Computed values

Task: estimate the rVV10 result for a neutral molybdenum monovacancy in 3R-molybdenum ditelluride in R3m (36-atom host supercell) (remark: doubtful: the moment doesn't fit the electron count, so bands are partly filled on this k-mesh).
Answer: net spin magnetisation per cell 1.714 Bohr magnetons and largest single-site spin moment (m_max) 0.329 Bohr magnetons

Q: What does DFT-LDA give for P substituting for Se in Janus SnSSe in P3m1 (under +0.75% of biaxial strain in the (0001) plane, 16.7% P) (remark: doubtful)?
A: The net spin magnetisation per cell is 0.000 Bohr magnetons and the largest single-site spin moment (m_max) is 0.000 Bohr magnetons.

Task: estimate the DFT-LDA result for a neutral arsenic monovacancy (next to 3 Al and 1 In) in AlInPAs in P3m1 (36-atom host supercell) (remark: doubtful).
Answer: net spin magnetisation per cell 0.333 Bohr magnetons and largest single-site spin moment (m_max) 0.084 Bohr magnetons

Q: What does GGA-PBE give for Ir substituting for Pd in CaPdBr6 in R-3 (1 in 4)?
A: The net spin magnetisation per cell is 1 Bohr magnetons and the largest single-site spin moment (m_max) is 0.435 Bohr magnetons.

Task: estimate the GGA-PBEsol result for a nitrogen-on-oxygen substitution (site 2 of 2) in AlGa2ScO6 in R3 (8.33% N doping).
Answer: net spin magnetisation per cell 1 Bohr magnetons and largest single-site spin moment (m_max) 0.497 Bohr magnetons

Q: What does PBE+D3 give for a selenium-on-phosphorus substitution in Ga4SbP3 in P-43m (site fraction 1/12) (remark: doubtful)?
A: The net spin magnetisation per cell is 0.000 Bohr magnetons and the largest single-site spin moment (m_max) is 0.000 Bohr magnetons.

Q: What does PBEsol+D3(BJ) give for Bi substituting for Te in In4TeSe2S in P3m1 (1 in 4) (remark: doubtful: the moment doesn't fit the electron count, so bands are partly filled on this k-mesh)?
A: The net spin magnetisation per cell is 0.672 Bohr magnetons and the largest single-site spin moment (m_max) is 0.292 Bohr magnetons.

Task: estimate the GGA-PBEsol result for Pb substituting for Li in ilmenite-type LiNbO3 in R-3 (1 in 8).
Answer: net spin magnetisation per cell 1 Bohr magnetons and largest single-site spin moment (m_max) 0.169 Bohr magnetons

Q: What does GGA-PBEsol give for a neutral O vacancy (3-fold site) in CuFeMn2O6 in R3 (40-atom cell)?
A: The net spin magnetisation per cell is 6 Bohr magnetons and the largest single-site spin moment (m_max) is 3.305 Bohr magnetons.

Q: What does r2SCAN meta-GGA give for a germanium-on-aluminum substitution (4-fold site) in theta-alumina (12.5% Ge doping)?
A: The net spin magnetisation per cell is 1 Bohr magnetons and the largest single-site spin moment (m_max) is 0.173 Bohr magnetons.

Task: estimate the WC result for a vanadium-on-titanium substitution in lanthanum dititanate pyrochlore (site fraction 1/8).
Answer: net spin magnetisation per cell 1 Bohr magnetons and largest single-site spin moment (m_max) 0.917 Bohr magnetons

Q: What does r2SCAN meta-GGA give for a copper-on-zinc substitution in ZnCdO2 in P3m1 (site fraction 1/9)?
A: The net spin magnetisation per cell is 1.01 Bohr magnetons and the largest single-site spin moment (m_max) is 0.647 Bohr magnetons.

Task: estimate the PBE+D3(BJ) result for neutral interstitial chlorine in Zn2NCl in P3m1 (biaxially strained by +2% in the (0001) plane (ordered-cell indices), supercell of 36 atoms).
Answer: net spin magnetisation per cell 1 Bohr magnetons

Task: estimate the PBEsol+D3 result for a neutral gallium monovacancy (next to 3 As and 1 Sb) in Ga3PAsSb in P3m1 (24-atom host supercell) (remark: doubtful).
Answer: net spin magnetisation per cell 0.129 Bohr magnetons and largest single-site spin moment (m_max) 0.023 Bohr magnetons

Task: estimate the r²SCAN+rVV10 result for a manganese-on-zinc substitution (site 3 of 3) in Zn3Mg2O5 in R3m (11.1% Mn doping).
Answer: net spin magnetisation per cell 5 Bohr magnetons and largest single-site spin moment (m_max) 4.401 Bohr magnetons

Task: estimate the SCAN result for a neutral tantalum monovacancy in ScTaO4 (scandium tantalate) in Pc (24-atom host supercell).
Answer: net spin magnetisation per cell 3 Bohr magnetons and largest single-site spin moment (m_max) 0.800 Bohr magnetons

Q: What does HSE03 give for an indium-on-zinc substitution in AlZnScO4 in R3m (at a (0001) biaxial strain of -3% (ordered structure's axes), site fraction 1/4) (remark: doubtful)?
A: The net spin magnetisation per cell is 0.500 Bohr magnetons and the largest single-site spin moment (m_max) is 0.049 Bohr magnetons.

Q: What does DFT-LDA give for a neutral vacancy in trigonal tellurium in P3221 (biaxially strained by +1% in the (0001) plane, cell of 27 atoms) (remark: doubtful)?
A: The net spin magnetisation per cell is 0.000 Bohr magnetons.

Q: What does PBE+D3(BJ) give for an indium-on-zinc substitution in Al3GaZn2O8 in R-3m (site fraction 1/4) (remark: doubtful)?
A: The net spin magnetisation per cell is 0.119 Bohr magnetons and the largest single-site spin moment (m_max) is 0.093 Bohr magnetons.

Task: estimate the DFT-LDA result for a chlorine-on-selenium substitution in Mo2S3Se in P-3m1 (site fraction 1/6) (remark: doubtful).
Answer: net spin magnetisation per cell 0.001 Bohr magnetons and largest single-site spin moment (m_max) 0.000 Bohr magnetons

Task: estimate the GGA-PBEsol result for a silver-on-silicon substitution in quartz (silica) in P3221 (site fraction 1/9).
Answer: net spin magnetisation per cell 1 Bohr magnetons and largest single-site spin moment (m_max) 0.115 Bohr magnetons

Q: What does HSE06 hybrid DFT give for a silicon-on-boron substitution in zinc blende boron antimonide (site fraction 1/16) (remark: doubtful)?
A: The net spin magnetisation per cell is 0.250 Bohr magnetons and the largest single-site spin moment (m_max) is 0.009 Bohr magnetons.

Task: estimate the WC result for a neutral Zr vacancy in HfZrO4 in P-4m2 (24-atom cell).
Answer: net spin magnetisation per cell 4 Bohr magnetons and largest single-site spin moment (m_max) 0.413 Bohr magnetons

Q: What does r²SCAN+rVV10 give for a neutral sulfur monovacancy (next to 3 Al and 1 Cd) in CrAl3Cd2S8 in R-3m (28-atom host supercell)?
A: The net spin magnetisation per cell is 6 Bohr magnetons and the largest single-site spin moment (m_max) is 2.785 Bohr magnetons.